gaseous Rh(MeCp)(CO)2, name: dicarbonyl(methylcyclopentadienyl)rhodium | r2SCAN-D4//ωB97X-D3(BJ) (remark: not checked against measurements) | vertical ionization potential 7.47 eV | adiabatic ionisation energy 7.24 eV | adiabatic electron affinity (EA_a) 0.75 eV | anion vertical electron detachment energy (VEDE) 1.37 eV
gaseous PdMe, name: methylpalladium | B2GP-PLYP-D3(BJ)//ωB97X-D3(BJ) (remark: not checked against measurements) | vertical ionization potential 7.96 eV | adiabatic ionisation energy 7.86 eV | EA_v 1.24 eV | adiabatic electron affinity (EA_a) 1.27 eV | anion vertical electron detachment energy (VEDE) 1.26 eV
gaseous BrCN, name: cyanogen bromide | B2GP-PLYP-D3(BJ)//ωB97X-D3(BJ) | vertical ionization potential 11.88 eV | adiabatic ionisation energy 11.77 eV
gaseous ReCl, name: rhenium monochloride | B2GP-PLYP-D3(BJ)//ωB97X-D3(BJ) (remark: not checked against measurements; includes a large, rough spin-orbit shift; a ground state's spin is unsure) | vertical ionization potential 7.97 eV | adiabatic ionisation energy 7.96 eV | EA_v 1.29 eV | adiabatic electron affinity (EA_a) 1.55 eV
gaseous Bi(OMe), name: methoxobismuth | CCSD(T)//ωB97X-D3(BJ) (remark: not checked against measurements) | vertical ionization potential 7.61 eV | adiabatic ionisation energy 7.57 eV | EA_v 1.08 eV | adiabatic electron affinity (EA_a) 1.26 eV | anion vertical electron detachment energy (VEDE) 1.25 eV
gaseous Ti(OiPr), name: isopropoxotitanium | B2GP-PLYP-D3(BJ)//ωB97X-D3(BJ) (remark: not checked against measurements; a ground state's spin is unsure) | vertical ionization potential 6.19 eV | adiabatic ionisation energy 5.83 eV | EA_v 0.64 eV | adiabatic electron affinity (EA_a) 0.72 eV
gaseous VOBr2, name: dibromooxovanadium | CCSD(T)//ωB97X-D3(BJ) (remark: not checked against measurements; a large triples correction) | vertical ionization potential 9.59 eV | adiabatic ionisation energy 9.34 eV
gaseous CH2(SiCl3)2, name: bis(trichlorosilyl)methane | r2SCAN-D4//ωB97X-D3(BJ) (remark: this method's mean absolute error is over its lab check's limit) | vertical ionization potential 10.41 eV | adiabatic electron affinity (EA_a) 0.85 eV
gaseous Ge(allyl)Cl3, name: (allyl)trichlorogermane | ωB97M-V//ωB97X-D3(BJ) (remark: not checked against measurements) | vertical ionization potential 9.84 eV | adiabatic ionisation energy 9.26 eV | adiabatic electron affinity (EA_a) 1.37 eV | anion vertical electron detachment energy (VEDE) 3.21 eV
gaseous PtO3, name: platinum trioxide | PBE0-D3(BJ)//ωB97X-D3(BJ) (remark: not checked against measurements; the double hybrid and the other functionals disagree) | vertical ionization potential 11.01 eV
gaseous Sb(CF3)3, name: tris(trifluoromethyl)antimony | r2SCAN-D4//ωB97X-D3(BJ) (remark: not checked against measurements) | vertical ionization potential 10.41 eV | adiabatic ionisation energy 9.77 eV | EA_v 0.33 eV | adiabatic electron affinity (EA_a) 1.41 eV | anion vertical electron detachment energy (VEDE) 2.96 eV
gaseous SiH2(OMe)2, name: dimethoxysilane | B2GP-PLYP-D3(BJ)//ωB97X-D3(BJ) (remark: not checked against measurements) | vertical ionization potential 10.65 eV | adiabatic ionisation energy 10.01 eV
gaseous SnS2, name: tin disulfide | ωB97M-V//ωB97X-D3(BJ) (remark: not checked against measurements) | vertical ionization potential 9.74 eV | adiabatic ionisation energy 9.65 eV | EA_v 0.97 eV | adiabatic electron affinity (EA_a) 2.29 eV | anion vertical electron detachment energy (VEDE) 3.09 eV
gaseous BH(NEt2), name: (diethylamido)hydridoboron | CCSD(T)//ωB97X-D3(BJ) (remark: not checked against measurements) | vertical ionization potential 7.33 eV | adiabatic ionisation energy 6.07 eV
gaseous Ga(OEt)3, name: triethoxogallium | B2GP-PLYP-D3(BJ)//ωB97X-D3(BJ) (remark: not checked against measurements) | vertical ionization potential 10.08 eV | adiabatic ionisation energy 9.23 eV | adiabatic electron affinity (EA_a) 0.68 eV | anion vertical electron detachment energy (VEDE) 1.96 eV
gaseous WI6, name: tungsten hexaiodide | B2GP-PLYP-D3(BJ)//ωB97X-D3(BJ) (remark: not checked against measurements; spin-contaminated; the neutral has a lower form) | vertical ionization potential 8.39 eV
gaseous CH2, name: methylene | CCSD(T)//ωB97X-D3(BJ) (remark: not checked against measurements) | vertical ionization potential 10.38 eV | EA_v 0.16 eV | anion vertical electron detachment energy (VEDE) 1.02 eV
gaseous In(NMe3), name: (trimethylamine)indium | r2SCAN-D4//ωB97X-D3(BJ) (remark: not checked against measurements) | vertical ionization potential 4.88 eV | adiabatic ionisation energy 4.85 eV
gaseous Zn(SiH3), name: (silyl)zinc | ωB97M-V//ωB97X-D3(BJ) (remark: not checked against measurements) | vertical ionization potential 7.04 eV | adiabatic ionisation energy 6.80 eV | EA_v 1.00 eV | adiabatic electron affinity (EA_a) 1.30 eV | anion vertical electron detachment energy (VEDE) 1.58 eV
gaseous IrCl(NH2), name: amidochloroiridium | B2GP-PLYP-D3(BJ)//ωB97X-D3(BJ) (remark: not checked against measurements; a ground state's spin is unsure; spin-contaminated) | vertical ionization potential 9.15 eV | adiabatic ionisation energy 8.68 eV | EA_v 1.91 eV | adiabatic electron affinity (EA_a) 2.29 eV
gaseous Ru(CO)2(CNMe), name: dicarbonyl(methyl isocyanide)ruthenium | PBE0-D3(BJ)//ωB97X-D3(BJ) (remark: not checked against measurements) | vertical ionization potential 6.56 eV | adiabatic ionisation energy 6.47 eV | EA_v 0.80 eV | adiabatic electron affinity (EA_a) 1.27 eV | anion vertical electron detachment energy (VEDE) 1.89 eV
gaseous Sn(OH)(dmamp), name: (1-dimethylamino-2-methyl-2-propoxo)(hydroxo)tin | ωB97M-V//ωB97X-D3(BJ) (remark: not checked against measurements) | vertical ionization potential 8.29 eV | adiabatic ionisation energy 7.79 eV | AEA with rearrangement upon electron attachment 0.01 eV | vertical photodetachment energy of the anion in its rearranged form 1.07 eV
gaseous GaCl(AsH3), name: (arsine)chlorogallium | CCSD(T)//ωB97X-D3(BJ) (remark: not checked against measurements) | vertical ionization potential 9.26 eV | adiabatic ionisation energy 8.44 eV | EA_v 0.13 eV | adiabatic electron affinity (EA_a) 0.25 eV | anion vertical electron detachment energy (VEDE) 0.42 eV
gaseous W(PH3), name: (phosphine)tungsten | ωB97M-V//ωB97X-D3(BJ) (remark: not checked against measurements; includes a large, rough spin-orbit shift; a ground state's spin is unsure; the neutral has a lower form) | vertical ionization potential 6.25 eV | adiabatic ionisation energy 6.24 eV